Computed values

| Compound | Symmetry | Method | Shear modulus (VRH average) [GPa] | Young's modulus (Voigt–Reuss–Hill average) [GPa] | Single-crystal elastic constant C11 [GPa] | Single-crystal elastic constant C12 [GPa] | Single-crystal elastic constant C13 [GPa] |
|---|---|---|---|---|---|---|---|
| Be₂CdMgTe₄ | #156 | PBEsol | 17.41 | 46.35 | 69.61 | 29.34 | 28.62 |